Task: estimate the r2SCAN result for Be4SO3 [Amm2] (+2% biaxial strain in the (001) plane).
Answer: cell length a 2.953 Å, b-axis length 6.819 Å, lattice constant c 7.270 Å, ρ_calc 2.634 g/cc, average nearest-neighbor distance 1.705 Å and shortest Be–neighbor distance in the first coordination shell 1.602 Å